Ag2GeTe2S in Cmc21
functional: DFT-r2SCAN
lowest ω_opt(Γ) (< 0 if imaginary): 22.81 cm^-1

Cd5S4Te in R3m
functional: DFT (LDA)
lowest ω_opt(Γ) (< 0 if imaginary): 19.21 cm^-1

tetragonal CsF4TlZn in I4mm, #107, +1% uniaxial strain along [001]
functional: DFT-r2SCAN
lowest ω_opt(Γ) (< 0 if imaginary): 35.79 cm^-1
orientationally averaged electronic relative permittivity ε_r,∞: 2.764
zero-frequency electronic refractive index (directional average): 1.663
refractive index difference n_e − n_o: -0.042

tetragonal Au4Nb in I4/m, #87, -2.4% uniaxial strain along [001]
functional: DFT-PBEsol
lowest ω_opt(Γ) (< 0 if imaginary): 80.50 cm^-1

tetragonal CdLaMg4 in P4/mmm, #123
functional: PET-OMAD-S (machine-learned potential)
lowest ω_opt(Γ) (< 0 if imaginary): 64.83 cm^-1

monoclinic CsH2RbS2 in Pm, #6, +1.5% biaxial strain in the (100) plane
functional: DFT-HSE06
lowest ω_opt(Γ) (< 0 if imaginary): 33.45 cm^-1

orthorhombic BeCdSeTe in Pmm2, #25
functional: HISS
lowest ω_opt(Γ) (< 0 if imaginary): 72.04 cm^-1

tetragonal CsLiMnTe2 in I-4m2, #119, +1.6% biaxial strain in the (001) plane, other dimensions held
functional: SevenNet-0 (machine-learned potential)
remark: not the ground state
lowest ω_opt(Γ) (< 0 if imaginary): 32.95 cm^-1

orthorhombic BaO7Te2Zn in Ama2, #40, -3% biaxial strain in the (001) plane
functional: DFT-HSE06
lowest ω_opt(Γ) (< 0 if imaginary): 56.26 cm^-1

tetragonal CrMo4Nb3 in P4/mmm, #123, on the lattice of Nb3TiMo4
functional: DFT-HSE06
lowest ω_opt(Γ) (< 0 if imaginary): 56.94 cm^-1

MgZrFe4 in F-43m
functional: DFT-HSE06
lowest ω_opt(Γ) (< 0 if imaginary): 122.3 cm^-1

monoclinic Cu2Pd in C2/m, #12, +1.2% uniaxial strain along [100]
functional: MACE-MPA-0 (machine-learned potential)
lowest ω_opt(Γ) (< 0 if imaginary): 100.0 cm^-1

ReFePd in P3m1, on the lattice of ReFeNi
functional: DFT-PBEsol
lowest ω_opt(Γ) (< 0 if imaginary): 102.6 cm^-1

SOBr2 in P21/m
functional: SevenNet-l3i5+D3(BJ) (machine-learned potential)
lowest ω_opt(Γ) (< 0 if imaginary): 27.97 cm^-1

In2GaAl3P6 in P-4m2
functional: DFT-PBEsol
lowest ω_opt(Γ) (< 0 if imaginary): 55.19 cm^-1
orientationally averaged electronic relative permittivity ε_r,∞: 9.534
lattice thermal conductivity at 300 K, averaged over x, y and z: 27.20 W m-1 K-1
lattice contribution to the thermal conductivity normal to the c axis at 300 K: 32.04 W m-1 K-1
κ_L,c(300 K): 17.52 W m-1 K-1
isotopically pure lattice thermal conductivity κ_pure at 300 K, averaged over x, y and z: 27.38 W m-1 K-1

orthorhombic Al2O5Si in Cmcm, #63, on the lattice of Al2TiO5
functional: r2SCAN+D3(BJ)
lowest ω_opt(Γ) (< 0 if imaginary): 117.3 cm^-1
orientationally averaged electronic relative permittivity ε_r,∞: 3.036
zero-frequency electronic refractive index (directional average): 1.742
experiment: unstrained Al2O5Si (phase not stated): refractive index 1.66 (at 589 nm, orthorhombic)